Simulation summary

1. ZrSi2 in Cmcm, interstitial F, under 1 bar of F2, if no compound forms: RPBE on rescaled r2SCAN geometries (remark: not checked against measurements) log₁₀ solubility of F (F/host atomic ratio) at 400 °C -2.5, log₁₀ solubility of F (F/host atomic ratio) at 800 °C -3.2
2. N2 Ta1 Ti1 in No. 141, point defect F_i, HF and H2 partial pressures of 1 bar each, compound formation neglected: r2SCAN+rVV10 on rescaled r2SCAN geometries (remark: not checked against measurements; the real crystal is probably full of vacancies, unlike this ideal one) log₁₀ solubility of F (F/host atomic ratio) at 100 °C -57.4, log₁₀ solubility of F (F/host atomic ratio) at 400 °C -33.8, log₁₀ solubility of F (F/host atomic ratio) at 800 °C -22.8